DFT results

TaSiC₂ [P3m1, #156] by SevenNet-0 (machine-learned potential) -> cell volume per atom 12.2 A^3/atom
TiNbRu₂ [P4/mmm, #123] by PBE -> E_form -0.48 eV/atom